Calculated properties

Formula  Symmetry  Case  Functional  Remark  Result
Cu2Mg3Pt  P-3m1  -  DFT-r2SCAN  -  mass density 7.15 g/cm^3; signed distance to the hull of all other phases (positive above) 61 meV/atom; cohesive energy (E_coh) 3.47 eV atom⁻¹; DOS at E_F 0.31 per eV per atom
cubic double perovskite Ba2O6WZn  -  -  Boltzmann equation in r2SCAN  -  wave-like tunneling fraction of the lattice thermal conductivity at 300 K from the Boltzmann transport equation with r2SCAN 7.12 %; lattice thermal conductivity anisotropy ratio κ_max/κ_min at 300 K (BTE, r2SCAN) 1.00; minimum principal component of κ_ph(300 K) from the BTE at the r²SCAN level 4.53 W/m·K; mean ratio of phonon line width to phonon frequency at 300 K (DFT-BTE, r2SCAN) 2.24 %; mean phonon thermal conductivity at 300 K calculated with the r2SCAN functional 4.53 W/m·K
AsBa2  I4/mmm  -  r2SCAN+rVV10  -  bulk modulus K 29 GPa
GeSe4Zn2  I-42m  -  DD-RSH-CAM with spin-orbit coupling  -  calculated band-gap energy 2.87 eV
CdSbP  R3m  -  rev-vdW-DF2  -  calculated band-gap energy 0.00 eV
AsCa3P2  P-62m  -  the Bethe-Salpeter equation for an X-ray absorption spectrum (on r2SCAN's bands)  -  Bethe–Salpeter P 1s photoabsorption cross section at the lowest-energy peak 0.23 Mb
As2Gd3Te  P-3m1  -  DFT-r2SCAN  the magnetic order is undecided  magnetization M 0.00 μB/atom
Ag4Zn2Zr3  Cccm  -  r2SCAN+rVV10  -  formation energy from the elements -0.16 eV atom⁻¹
AlTa  Cmmm  -  DFT-r2SCAN  -  root-mean-square Fermi speed ⟨v_F²⟩^(1/2) 7.16 10⁵ m/s; ħω_p,a 4.42 eV; ω_p,b 5.02 eV; ω_p (E ∥ c) 6.16 eV
rhombohedral Nb2O6Pb  R3m  (13-41) facet  DFT-r2SCAN  perhaps lowered by a distortion  surface energy 0.85 J/m2
trirutile Cr2O6W  -  -  r2SCAN+U  without LO-TO splitting  highest-frequency Γ mode without LO–TO splitting 861 cm^-1
NiTe2V  P-3m1  (10-13) facet  DFT-r2SCAN  -  surface energy 0.48 J/m2
In2Mg3Se6  R3  -  AMSET without the carriers' screening of phonons (r2SCAN's bands fitted to HSE06's, with spin-orbit coupling)  -  fraction of electron scattering due to polar phonons in the pure crystal at 600 K 98 %; AMSET peak σS² along the most favourable axis divided by σS² along the least favourable axis at equal n-type doping and 600 K 1.3; AMSET-calculated best-axis power factor (PF) at 600 K, maximized over electron concentration 3.3 μW/(cm K²); electrical conductivity at an electron concentration of 10¹⁹ cm⁻³ and 600 K (AMSET) 71 S/cm; AMSET carrier mobility at an n-type doping level of 10¹⁹ cm⁻³ and T = 600 K 44 cm2/V·s
As3Sn4  R-3m  -  the bands' velocities (r2SCAN, with PBEsol's spin-orbit correction)  -  intraband plasma energy at the r2SCAN level 4.90 eV
Cd4SSe3  Pmn21  temperature: 300, mass of: S, mass: 79.0  Boltzmann equation in r2SCAN+rVV10, with S's mass set to 79  -  share of κ_lat due to interband phonon tunnelling at 300 K (r2SCAN, Boltzmann equation, mass substitution on one element) 4.00 %; Γ_4ph/Γ_total of heat-carrying phonons at 300 K (r2SCAN, BTE, mass of one element changed) 38.0 %; phonon MFP at 50% κ_L accumulation at 300 K from the r2SCAN BTE with the atomic mass of one element modified 104.1 nm; BTE-calculated LTC along the a axis at 300 K using r2SCAN with one element assigned a different mass 4.46 W/m·K; κ_l,b (300 K, BTE, r2SCAN, mass substitution on one element) 4.74 W/m·K; c-axis lattice thermal conductivity at 300 K from the Boltzmann transport equation in r2SCAN with the atomic mass of one element altered 4.98 W/m·K
CuGa3As2Te2  P-4m2  -  DFT-r2SCAN  -  phonon thermal conductivity κ_ph in the direction where it is highest, from the Boltzmann equation with r2SCAN at 300 K 15.29 W/m·K
N4TiZr3  R-3m  -  isotropic Eliashberg theory in r2SCAN  -  isotropic Eliashberg T_c 13.1 K
CaHgO2  R-3m  -  r2SCANh  -  ion-clamped dielectric constant 3.74; lowest optical phonon frequency at Γ 121 cm^-1; highest zone-centre phonon wavenumber with the longitudinal-optical (LO) correction 751 cm^-1
PbCu2O2  C2/c  -  derived from AMSET without the carriers' screening of phonons (r2SCAN's bands fitted to HSE06's, with spin-orbit coupling), and from the phonons' Boltzmann equation (r2SCAN+U)  -  figure of merit zT at 600 K and optimal electron doping, with κ_l scaled from its 300 K value 0.167
Co5Fe  Cmmm  (010) facet  DFT-r2SCAN  -  surface energy 2.60 J/m2
Ca2VCl6  C2/m  temperature: 300  Boltzmann equation in PET-OMat, on a structure that the potential relaxed and DFT didn't  without scattering by spins  average κ_L at 300 K (MLIP, BTE) 3.80 W/m·K; lattice thermal conductivity along the most conductive direction at 300 K from the Boltzmann transport equation with a machine-learned potential 6.11 W/m·K; isotropic average of κ_l at 300 K in the absence of isotopic disorder (MLFF-based Boltzmann transport calculation) 3.84 W/m·K
AlGa7Sb8  F-43m  (111) facet  r2SCAN+rVV10  may be polar  surface energy 0.91 J/m2
LaHfSbO6  P312  -  DFT-r2SCAN  -  rigidity modulus 57 GPa; modulus of elasticity 151 GPa
Mo5Ta3  Immm  -  DFT-r2SCAN  -  formation energy from the elements -0.19 eV atom⁻¹
Al2Ge2O7  C2/c  -  DFT-r2SCAN  -  formation energy from the elements -2.48 eV atom⁻¹
Hf3O8Sr2  C2/m  -  r2SCAN, of the electrons alone, at long wavelengths  -  refr. index 1.880; birefringence 0.168
Ta3W4  I4/mmm  (107) facet  DFT-r2SCAN  -  surface energy 3.15 J/m2
As14O24W  P1  (1-11) facet  DFT-r2SCAN  -  surface energy 0.08 J/m2
Ca4O6Ru  R-3c  temperature: 300, mass of: Ca, mass: 137.3  Boltzmann equation in r2SCAN, with Ca's mass set to 137.3  without scattering by spins  κ_l,b (300 K, BTE, r2SCAN, mass substitution on one element) 3.31 W/m·K; c-axis lattice thermal conductivity at 300 K from the Boltzmann transport equation in r2SCAN with the atomic mass of one element altered 4.78 W/m·K
Mg3Te4Zn  P-43m  -  DFT-r2SCAN  -  phonon thermal conductivity κ_ph in the direction where it is highest, from the Boltzmann equation with r2SCAN at 300 K 11.65 W/m·K; relative increase in r²SCAN κ_lat at T = 300 K on removing phonon-isotope scattering 4.2 %
Hf2SbSc  P42/mmc  -  DFT-PBEsol  -  rigidity modulus 38 GPa; modulus of elasticity 102 GPa
La3O6Pb  C2/c  -  DFT-HSE06  -  magnetization M 0.00 μB/atom